Simulation summary

- V3SiC (space group Pnma), (001) surface, 22.2 Å film: rev-vdW-DF2 (remark: doubtful: it includes the strain energy of another functional's geometry) surface energy γ 3.0 J m⁻²
- F6 Hg2 Tl1 W1 (space group #71), O substituting for F (OF) (site 1 of 2), 1 out of 18: PBEsol mean density of states in a window of roughly ±0.4 eV centred on EF 0.644 states/eV per atom
- Ga3 Pt1 Ru2, film, in (010) orientation,, slab thickness ca. 13 Å, Miller indices {110} in the underlying cubic lattice, Cu substitution at the outermost Ru positions: PBEsol (remark: doubtful) mean density of states in a window of roughly ±0.2 eV centred on EF 0.443 states/eV per atom
- Cr2CoNi5 (space group I4/mmm): PET-OMat-S (machine-learned potential) bulk elastic modulus 190 GPa